Simulation summary

Formula	Symmetry	Case	Method	Result
β-Ti3Au	Pm-3n	As substituting for Au, 1 in 8	MACE-MPA-0 (machine-learned potential)	substitution energy -0.9 eV
CaLa2P(11-20) slab	R-3m	slab thickness = 8.0 Å	hybrid DFT (HSE06)	calculated band gap 0.0 eV